First-principles data

When LiAuIn<sub>4</sub> (I4/mcm) is calculated with r²SCAN, the net magnetization is 0.00 μ_B/atom.
We ran r²SCAN+rVV10 on Li3Au (Fm-3m) and found that its net magnetization is 0.00 μ_B/atom.
When disodium ditelluride (Pbam) is calculated with r²SCAN+rVV10, the net magnetization is 0.00 μ_B/atom.
We ran r²SCAN+rVV10 on Cs<sub>4</sub>TeS<sub>5</sub> (P1) and found that its net magnetization is 0.00 μ_B/atom.
We ran r²SCAN+rVV10 on ZrTiTe<sub>2</sub> (P-6m2) and found that its net magnetization is 0.00 μ_B/atom.
When ScZrTc (P4/mmm) is calculated with r²SCAN+rVV10 (remark: the magnetic order is undecided), the net magnetization is 0.00 μ_B/atom.
When Mg2In3Te5 (Immm) is calculated with r²SCAN+rVV10, the net magnetization is 0.00 μ_B/atom.
We ran r²SCAN+rVV10 on Li<sub>2</sub>TiS<sub>3</sub> (C2/m) and found that its net magnetization is 0.00 μ_B/atom.